DFT results

Compound, Space group, Functional, Formation energy per atom [eV atom⁻¹]
CoAlV2O8, #3, r2SCAN, -2.37